First-principles data

- reaction Rh(Me-amd)(CO)2* → Rh(CO)2* + Me-amd* on Rh(111) precovered with 7.6 CO per nm², 1.57 nm² cell, Me-amd: N,N'-dimethylacetamidinate: RPBE//rev-vdW-DF2 (remark: the reactant is unbound in this method, so this means little) activation barrier from the adsorbed reactant 0.02 eV